Computed values

compound; symmetry; system; method; remark; result; experiment
RuCu2Pt2Pd4 intermetallic; Imm2; -; PET-OMat-S (machine-learned potential); -; frequency of the lowest Γ-point optical mode (negative values denote imaginary frequencies) 89.01 cm-1; -
beta-PbO; Pbcm; -; rev-vdW-DF2; -; incompressibility 25 GPa; bulk modulus = 22.7 GPa (massicot, single crystal, isothermal, single-crystal XRD compression)
Fe2NiSn3 intermetallic; Cmmm; -; PBEsol; -; incompressibility 128 GPa; -
ZrTi3O8; Pm; -2.4% uniaxial strain along [010]; WC; -; CBM effective mass 4.03 mₑ; -
In2Ga2SSe3; Pm; -3.6% biaxial strain in the (001) plane; vdW-DF-C09; -; CBM effective mass 0.19 mₑ; -
Zn2SbNi3O8; R-3m; -; r2SCAN; not the ground state; net spin moment 0.36 μB/atom; -
Cd3Zn4S5Se2; R3m; -; PBEsol; -; orientationally averaged effective hole mass (harmonic average) 0.399 mₑ; -
Ni2In3Bi intermetallic; Fmm2; -; HSE06; without LO-TO splitting; highest Γ-point phonon frequency 178 cm-1; -
Cs2SiH6; Fm-3m; +1% uniaxial strain along [001]; M08-SO; -; calculated band gap E_g 5.05 eV; -
Pb6IrO (lead iridium oxide); P-31m; -; HSE06; -; formation energy from the elements -0.02 eV atom⁻¹; -
MnZn4Sn intermetallic; R3m; -; PBEsol; -; net spin moment 0.00 μB/atom; -
NbNi7; Fm-3m; -; PET-OMat-S (machine-learned potential); -; "isotropic shear modulus μ (Hill approximation) 79.69 GPa; E_VRH 210.4 GPa; elastic constant C11 257.3 GPa; elastic constant C12 164.3 GPa; elastic constant C44 114.3 GPa; ν_VRH 0.320"; -
Sc2Se2Te; Immm; -0.5% biaxial strain in the (001) plane; SCAN+rVV10; -; cell volume per atom 26.6 Å3/atom; -
BaSr2CaSn2Ti2O12; R3m; -; r2SCAN; -; orientationally averaged effective hole mass (harmonic average) 1.213 mₑ; -
C6H4S4; P21/c; -; r2SCAN+D3(BJ); without LO-TO splitting; highest Γ-point phonon frequency 3225 cm-1; -
Cr3Pt2Pd5; P4/mmm; -; PET-OMat-S (machine-learned potential); -; "elastic constant C44 102.3 GPa; ν_VRH 0.282; v_L (polycrystal) 4.608 km s⁻¹; polycrystalline transverse sound velocity 2.538 km s⁻¹; Debye temperature derived from elastic moduli 347.6 K"; -